Computed values

Crystal	Symmetry	Theory	Shear modulus of elasticity [GPa]	E-modulus [GPa]
Bi₂Ir₂O₇ pyrochlore	-	r2SCAN	90	235
Co7Ge	Cmmm	r2SCAN	80	211
monoclinic ScGaO₃	C2/m	r2SCAN	71	185
In4SnSe4	Pa-3	r²SCAN+rVV10	16	40
hexagonal LiMg₆	P6₃/m	r2SCAN	26	63
CaTe3O8	C2/c	r²SCAN+rVV10	51	126
orthorhombic Ho₂Rh₃Sn₅	Cmc2₁	r2SCAN	45	119
monoclinic Y₂GaN₃	C2/c	r2SCAN	78	197
Sr2SiS4	P21/m	r2SCAN	18	48
orthorhombic CaSc₂O₄	Cmcm	r2SCAN	90	228
monoclinic Li₁₁TiP₅	Cm	r2SCAN	34	80
rhombohedral Tm₄BS₃	R-3m	PBEsol	53	136
monoclinic ordered SiTe₀.₅S₀.₅	P2₁/m	r2SCAN	16	37
monoclinic Cu₂GeSe₃	Cc	r2SCAN	30	77
tetragonal Cu₃Au₇	P4/mmm	r2SCAN	23	67
Bi2FeTe4	Pnma	r2SCAN	13	34